First-principles data

- GeKNaO5Ti (P4/nmm): r2SCAN meta-GGA depth of the self-trapped electron's level 2.17 eV, electron self-trapping energy 1.02 eV, self-trapping energy of an electron on a metal or metalloid 1.02 eV